In₂AlGaTe₃Se [No. 8]; DFT (r2SCAN); ΔE_mix vs. Cm In₂AlGaSe₄ and Cm In₂AlGaTe₄: -0.290 meV atom⁻¹
In₂AlGaTe₂Se₂ [No. 1]; hybrid DFT (HSE06); ΔE_mix vs. Cm In₂AlGaSe₄ and Cm In₂AlGaTe₄: 5.533 meV atom⁻¹